DFT results

Q: What does r²SCAN give for interstitial Ir in a bond-switching model of normal-density amorphous SiO2 (charge 0 e, most stable site in each amorphous cell, cell-averaged) (remark: this method missed its lab check; the glass is a bond-switching model)?
A: The distance from Ir to its nearest neighbor is 1.90 Å.

Task: estimate the r²SCAN result for an excess Ir atom in non-crystalline MgSiO3 (charge +1 e, most stable site in each amorphous cell, cell-averaged) (remark: this method missed its lab check; a learned potential made the glass).
Answer: distance from Ir to its nearest neighbor 1.94 Å

Q: What does r²SCAN give for an extra Ir atom in amorphous Zn2SiO4 (charge +3, mean over cells' lowest sites) (remark: this method missed its lab check; a learned potential made the glass)?
A: The distance from Ir to its nearest neighbor is 1.94 Å.